Simulation summary

formula; case; method; remark; result
freestanding Hf₀.₅Zr₀.₅O₂ membrane with (001) faces and 6 cation layers, derived from the monoclinic P21/c polymorph; Hf and Zr alternating plane by plane, 2 surface O swapped for 2 F apiece on each side of a cell of area 27 Å²; HSE06 on r2SCAN+rVV10 geometries; "not checked against measurements; the k-mesh can miss a band edge"; electron affinity E_vac − EC (bulk EC, avg. of both faces) 4.86 eV
freestanding ZrO₂ membrane with (110) faces and 8 cation layers, derived from the monoclinic P21/c polymorph; 1 HF(ads) per side per cell, cell area 39 Å²; r2SCAN+rVV10; "not checked against measurements; sensitive to the arrangement of H; the k-mesh can miss a band edge"; electron affinity E_vac − EC (bulk EC, avg. of both faces) 3.50 eV
free-standing (001) slab of tetragonal (P42/nmc) HfO₂ with 6 cation layers; indexed using lattice constants 3.6 × 3.6 × 5.2 Å, double-sided O adsorption as peroxo species, +2 O per face per lateral cell of 25 Å²; one-shot HSE06 on r2SCAN+rVV10 orbitals and geometries; "not checked against measurements; it may have no barrier to the lower form; only metastable; the k-mesh can miss a band edge"; "bulk-referenced EA on the higher-vacuum-level side of the slab 3.77 eV; electron affinity measured from the bulk EC to the lower of the two surface vacuum levels 2.24 eV"
freestanding (101̄0)-oriented film of wurtzite AlN (P63mc, 6 cation layers thick); double-sided adsorption, 3 H₂O per side per (2×1) cell of 31 Å²; r2SCAN+rVV10; "not checked against measurements; some molecules are loosely bound and turn easily; sensitive to the arrangement of H; the k-mesh can miss a band edge"; electron affinity E_vac − EC (bulk EC, avg. of both faces) 1.54 eV
unsupported (001) thin film of I41/amd anatase TiO₂ with a thickness of 8 metal-atom layers; without adsorbed species; r2SCAN+rVV10; "not checked against measurements; the k-mesh can miss a band edge"; electron affinity E_vac − EC (bulk EC, avg. of both faces) 4.69 eV
free-standing (100) film of 5 cation layers cut from body-centred tetragonal (P42/mnm) ZnO; 5.5 x 5.5 x 3.3 Å reference cell for hkl, uncovered surfaces; one-shot HSE06 on r2SCAN+rVV10 orbitals and geometries; "not checked against measurements; the k-mesh can miss a band edge"; electron affinity E_vac − EC (bulk EC, avg. of both faces) 4.55 eV
8-cation-layer rutile (P42/mnm) SnO₂(001) slab in vacuum; without adsorbed species; one-shot HSE06 on r2SCAN+rVV10 orbitals and geometries; "not checked against measurements; a one-shot gap may be too wide; the k-mesh can miss a band edge"; "electron affinity averaged over both surfaces 5.29 eV; computed VBM–CBM gap (counting any surface states) 2.31 eV"
unsupported slab model of β-Ga₂O₃(100) built from 6 cation layers of the C2/m crystal; Miller indices refer to a 12.2 × 3.0 × 5.8 Å cell, 2×1 supercell, clean surfaces; one-shot HSE06 on r2SCAN+rVV10 orbitals and geometries; "not checked against measurements; the k-mesh can miss a band edge"; electron affinity E_vac − EC (bulk EC, avg. of both faces) 4.05 eV
4-cation-layer rutile (P42/mnm) GeO₂(110) slab in vacuum; pristine surfaces, ε_biaxial = +2%; r2SCAN+rVV10; "not checked against measurements; the k-mesh can miss a band edge"; electron affinity E_vac − EC (bulk EC, avg. of both faces) 6.40 eV
freestanding (110)-oriented film of rocksalt MgO (Fm-3m, 10 cation layers thick); double-sided adsorption, 1 NH₃ per side per (2×2) cell of 50 Å²; r2SCAN+rVV10; "not checked against measurements; sensitive to the arrangement of H; the k-mesh can miss a band edge"; electron affinity E_vac − EC (bulk EC, avg. of both faces) 0.01 eV